Simulation summary

According to r2SCAN+rVV10, Mo3WS8 [Imm2] (remark: doubtful: it includes the strain energy of another functional's geometry) has a formation energy of -1.0 eV/atom. At the PET-OMat-S (machine-learned potential) level, WTiNb2O8 [Pm, #6] (uniaxial strain ∥ [001]: +1%) shows an energy relative to the unstrained cell of 0.489 meV/atom and a uniaxial stress, positive in tension of 1.349 GPa. According to LDA, NbRhCoAg [Pmmm, #47] has a calculated band gap of 0.0 eV. At the PET-OMat-S (machine-learned potential) level, disilicon dinitride oxide (Si2N2O) [Cmc21, #36] (ε_biax = +1.2% in the (001) plane) shows an energy relative to the unstrained cell of 3.554 meV/atom and a mean in-plane stress, positive in tension of 3.994 GPa. At the r2SCAN+D3(BJ) level, Ga4Se3S [P3m1, #156] (ε_biax = -1.5% in the (0001) plane) shows a calculated band gap of 1.6 eV. At the PBEsol level, HfTa2Nb2C5 [Cm, #8] shows a lattice constant a of 10.01 Å, a lattice constant b of 4.465 Å, a lattice constant c of 7.076 Å, a density of 11.67 g/cm³, a mean distance to the nearest neighbour of 2.222 Å and a β of the conventional cell of 135.0 °. At the PBE+D3(BJ) level, Cu7Zn [P2/m, #10] (ε_biax = +1.6% in the (001) plane) shows a density of states at the Fermi level of 0.290 states/eV per atom. At the PET-OMAD-S+D3(BJ) (machine-learned potential) level, K3SbTe4 [R3c, #161] (remark: doubtful) shows an elastic Debye temperature of 167.0 K. At the LDA level, cubic barium zirconate [Pm-3m, #221] (uniaxially strained by +1.6% along [111], zero transverse strain) (remark: doubtful) shows a static dielectric constant of 62. As measured, unstrained BaZrO3 (perovskite, Pm-3m) has a static permittivity of 40 (ceramic). According to PBE, Ge3SiO8 [C2/m, #12] has a volume of 9 Å³/atom. At the LDA level, Ge2BiGaTe5 [R3m, #160] shows a formation energy of -0.2 eV/atom. According to PBE, tetragonal scheelite bismuth vanadate (uniaxial strain ∥ [110]: -1.5%) has a calculated band gap of 2.1 eV.